Co2Na3O6Sb (#12) | r2SCAN meta-GGA | volume 10.9 Å³ per atom
Ga3La2N6Y (#5) | SOGGA | volume 14.3 Å³ per atom
FeNiPt (#5) | SevenNet-0 (machine-learned potential) | volume 12.8 Å³ per atom
Sb4SiSe4S4 (Imm2) | r2SCAN meta-GGA | volume 27.6 Å³ per atom
Na2NiSe2 (#36) | GGA-PBEsol | volume 20.9 Å³ per atom
CoGeTi (#62) | PET-OMat-S (machine-learned potential) | volume 13.9 Å³ per atom
AlGa2Pd4Sc (#166) | r2SCAN meta-GGA | volume 15.2 Å³ per atom
ordered HfTa0.75Nb0.25N (#107) | GGA-PBEsol | volume 13.8 Å³ per atom
BiPd8Pt2 (#12) | PET-OMAD-S (machine-learned potential) | volume 15.4 Å³ per atom
Sr6AlGaO2 (Fm-3m) | HSE12 | volume 27.2 Å³ per atom
Br5Cs2HfI (#107) | HSE06 hybrid DFT | volume 40.0 Å³ per atom
CoIr4 (#87) | r2SCAN meta-GGA | volume 13.7 Å³ per atom
Cu5IrNi6 (#71) | PET-OMat-S (machine-learned potential) | volume 11.5 Å³ per atom
ordered Cd0.75Zn0.25Te (#121) | GGA-PBEsol | volume 32.2 Å³ per atom
ordered InP0.5As0.5 (#8) | GGA-PBEsol | volume 26.7 Å³ per atom
MoPdV (#129) | HSE06 hybrid DFT | volume 14.5 Å³ per atom
ordered Sb2Se0.5Te2.5 (#10) | HSE06+D3 | volume 31.3 Å³ per atom
Hf4SnS10 (C2/m) | HSE06+D3 | volume 23.0 Å³ per atom
Ag2AsSe3 (#44) | GGA-PBEsol | volume 24.9 Å³ per atom
BrCl5PtTl2 (#107) | GGA-PBEsol | volume 26.0 Å³ per atom
ReW2Ni12 (I4/m) | r2SCAN meta-GGA | volume 11.3 Å³ per atom
NbW2S3Te2Se (Cm) | rVV10 | volume 22.3 Å³ per atom
ordered SnSi0.5Ge0.5O3 (#12) | rev-vdW-DF2 | volume 12.0 Å³ per atom
Ba5Bi2O2 (#12) | DFT-LDA | volume 32.4 Å³ per atom